Calculated properties

CaMg5Se6 (Cm); DFT-r2SCAN; cell volume per atom 27.7 Å^3/atom